Relaxed structures from a DFT study of W at the Σ11 (332)[1-10] symmetric tilt grain boundary in fcc Cu

They can include metastable forms and reference structures, such as a clean host or a free molecule. Learned potentials proposed many of the starting structures, and made any amorphous part.

A slab (Cu247W, net moment 1.1 μB), relaxed in r2SCAN with the first 40 atoms held:
248
Lattice="10.1135 0 0 5.0567 11.8591 0 0 0 36.2" pbc="T T F"
Cu 3.795 3.041 16.538
Cu 6.323 3.041 16.538
Cu 8.852 3.041 16.538
Cu 11.379 3.041 16.538
Cu 2.531 0.816 16.65
Cu 5.059 0.816 16.65
Cu 7.587 0.816 16.65
Cu 10.115 0.816 16.65
Cu 6.323 10.397 17.02
Cu 8.852 10.397 17.02
Cu 11.379 10.397 17.02
Cu 13.908 10.397 17.02
Cu 3.795 6.149 17.54
Cu 6.323 6.149 17.54
Cu 8.852 6.149 17.54
Cu 11.379 6.149 17.54
Cu 5.059 8.313 17.496
Cu 7.587 8.313 17.496
Cu 10.115 8.313 17.496
Cu 12.644 8.313 17.496
Cu 1.266 0.22 18.663
Cu 3.795 0.22 18.663
Cu 6.323 0.22 18.663
Cu 8.852 0.22 18.663
Cu 2.531 2.384 18.707
Cu 5.059 2.384 18.707
Cu 7.587 2.384 18.707
Cu 10.115 2.384 18.707
Cu 3.795 4.467 19.183
Cu 6.323 4.467 19.183
Cu 8.852 4.467 19.183
Cu 11.379 4.467 19.183
Cu 5.059 6.745 19.553
Cu 7.587 6.745 19.553
Cu 10.115 6.745 19.553
Cu 12.644 6.745 19.553
Cu 6.323 8.971 19.665
Cu 8.852 8.971 19.665
Cu 11.379 8.971 19.665
Cu 13.908 8.971 19.665
Cu 6.319 11.563 6.496
Cu 8.848 11.563 6.495
Cu 11.376 11.563 6.496
Cu 13.905 11.563 6.495
Cu 5.055 9.448 6.798
Cu 7.584 9.448 6.798
Cu 10.112 9.448 6.798
Cu 12.64 9.448 6.797
Cu 3.792 7.311 7.148
Cu 6.32 7.311 7.148
Cu 8.848 7.311 7.148
Cu 11.377 7.311 7.148
Cu 2.527 5.165 7.5
Cu 5.056 5.165 7.5
Cu 7.584 5.165 7.5
Cu 10.112 5.165 7.5
Cu 3.792 3.021 7.852
Cu 6.321 3.021 7.851
Cu 8.849 3.02 7.851
Cu 11.377 3.02 7.851
Cu 2.528 0.906 8.239
Cu 5.056 0.906 8.239
Cu 7.584 0.906 8.239
Cu 10.113 0.906 8.239
Cu 6.321 10.574 8.701
Cu 8.849 10.575 8.701
Cu 11.378 10.574 8.701
Cu 13.907 10.574 8.701
Cu 5.058 8.391 9.039
Cu 7.586 8.391 9.039
Cu 10.114 8.391 9.039
Cu 12.643 8.391 9.039
Cu 3.793 6.219 9.393
Cu 6.321 6.219 9.394
Cu 8.85 6.219 9.393
Cu 11.378 6.219 9.393
Cu 2.53 4.052 9.756
Cu 5.058 4.052 9.756
Cu 7.587 4.052 9.756
Cu 10.115 4.052 9.756
Cu 1.266 1.911 10.168
Cu 3.795 1.911 10.168
Cu 6.323 1.911 10.168
Cu 8.851 1.911 10.168
Cu 5.06 11.649 10.592
Cu 7.588 11.649 10.592
Cu 10.117 11.649 10.592
Cu 12.645 11.649 10.592
Cu 6.324 9.474 10.937
Cu 8.852 9.474 10.936
Cu 11.381 9.474 10.937
Cu 13.91 9.474 10.936
Cu 5.06 7.298 11.288
Cu 7.588 7.298 11.288
Cu 10.117 7.298 11.288
Cu 12.645 7.298 11.288
Cu 3.796 5.126 11.655
Cu 6.324 5.125 11.656
Cu 8.852 5.126 11.655
Cu 11.381 5.125 11.655
Cu 2.53 2.976 12.063
Cu 5.059 2.976 12.063
Cu 7.587 2.976 12.064
Cu 10.115 2.975 12.063
Cu 1.264 0.861 12.524
Cu 3.793 0.861 12.524
Cu 6.321 0.861 12.524
Cu 8.85 0.861 12.524
Cu 5.056 10.547 12.851
Cu 7.585 10.546 12.851
Cu 10.113 10.546 12.851
Cu 12.642 10.546 12.851
Cu 3.791 8.378 13.188
Cu 6.32 8.378 13.188
Cu 8.848 8.378 13.187
Cu 11.377 8.378 13.188
Cu 5.056 6.207 13.546
Cu 7.584 6.207 13.546
Cu 10.113 6.207 13.546
Cu 12.641 6.207 13.546
Cu 3.793 4.03 13.945
Cu 6.321 4.03 13.947
Cu 8.85 4.03 13.945
Cu 11.378 4.029 13.946
Cu 2.529 1.956 14.468
Cu 5.057 1.956 14.468
Cu 7.586 1.956 14.468
Cu 10.114 1.956 14.468
Cu 6.322 11.605 14.767
Cu 8.85 11.605 14.767
Cu 11.379 11.605 14.766
Cu 13.907 11.605 14.768
Cu 5.058 9.427 15.109
Cu 7.587 9.427 15.109
Cu 10.115 9.428 15.11
Cu 12.643 9.427 15.11
Cu 3.795 7.301 15.439
Cu 6.324 7.301 15.44
Cu 8.852 7.3 15.439
Cu 11.38 7.301 15.439
Cu 2.53 5.068 15.776
Cu 5.058 5.069 15.776
Cu 7.588 5.069 15.776
Cu 10.116 5.068 15.776
Cu 5.059 10.999 20.425
Cu 7.587 10.999 20.425
Cu 10.115 10.999 20.424
Cu 12.645 10.999 20.424
Cu 1.268 1.376 20.757
Cu 3.796 1.371 20.764
Cu 6.325 1.371 20.764
Cu 8.853 1.372 20.763
Cu 2.532 3.498 21.096
Cu 5.06 3.498 21.094
Cu 7.587 3.498 21.094
Cu 10.116 3.498 21.096
Cu 3.796 5.674 21.44
Cu 6.324 5.676 21.441
Cu 8.852 5.674 21.439
Cu 11.381 5.672 21.433
Cu 5.062 7.882 21.739
Cu 7.586 7.883 21.739
Cu 10.115 7.882 21.734
Cu 12.646 7.881 21.734
Cu 11.38 9.958 22.247
Cu 6.323 9.96 22.256
Cu 8.849 9.959 22.253
Cu 13.91 9.958 22.252
Cu 10.118 0.281 22.65
Cu 2.527 0.28 22.65
Cu 5.056 0.277 22.654
Cu 7.589 0.278 22.654
Cu 1.265 2.446 23.015
Cu 3.794 2.448 23.017
Cu 6.321 2.447 23.017
Cu 8.849 2.448 23.017
Cu 2.529 4.612 23.356
Cu 5.06 4.614 23.356
Cu 7.584 4.613 23.357
Cu 10.115 4.613 23.356
Cu 3.794 6.785 23.686
Cu 6.322 6.789 23.689
Cu 8.85 6.786 23.686
Cu 11.379 6.786 23.675
Cu 5.059 8.904 24.141
Cu 7.588 8.905 24.14
Cu 10.114 8.903 24.124
Cu 12.647 8.902 24.125
Cu 6.325 11.057 24.545
Cu 8.847 11.057 24.537
Cu 11.382 11.059 24.531
Cu 13.916 11.057 24.536
Cu 2.532 1.364 24.916
Cu 5.061 1.362 24.919
Cu 7.589 1.363 24.919
Cu 10.117 1.363 24.916
Cu 3.798 3.537 25.269
Cu 6.325 3.534 25.275
Cu 8.852 3.538 25.27
Cu 11.381 3.532 25.27
Cu 2.53 5.711 25.615
Cu 5.061 5.712 25.619
Cu 7.588 5.712 25.619
Cu 10.118 5.712 25.615
Cu 3.801 7.836 26.036
Cu 6.324 7.843 26.041
Cu 8.847 7.836 26.036
Cu 11.381 7.841 26.028
Cu 5.062 9.986 26.446
Cu 7.584 9.986 26.446
Cu 10.107 9.986 26.426
Cu 12.654 9.987 26.428
Cu 1.265 0.289 26.816
Cu 3.793 0.287 26.814
Cu 6.322 0.27 26.818
Cu 8.851 0.288 26.814
Cu 5.065 2.442 27.173
Cu 7.579 2.443 27.173
Cu 2.533 2.453 27.171
Cu 10.113 2.454 27.17
Cu 3.804 4.619 27.501
Cu 6.321 4.637 27.512
Cu 8.839 4.619 27.501
Cu 11.379 4.625 27.509
Cu 5.068 6.827 27.97
Cu 7.576 6.827 27.97
Cu 10.086 6.794 27.965
Cu 12.671 6.795 27.966
Cu 3.819 8.946 28.389
Cu 6.322 8.949 28.355
Cu 8.823 8.948 28.389
W 11.378 8.94 28.373
Cu 5.061 11.096 28.716
Cu 7.581 11.096 28.717
Cu 10.095 11.107 28.753
Cu 12.661 11.108 28.752
Cu 1.265 1.384 29.064
Cu 3.782 1.395 29.068
Cu 6.321 1.377 29.076
Cu 8.861 1.395 29.068
Cu 2.52 3.53 29.418
Cu 5.056 3.512 29.415
Cu 7.588 3.512 29.414
Cu 10.124 3.53 29.417
Cu 3.805 5.622 29.715
Cu 6.323 5.621 29.721
Cu 8.84 5.621 29.715
Cu 11.379 5.67 29.715
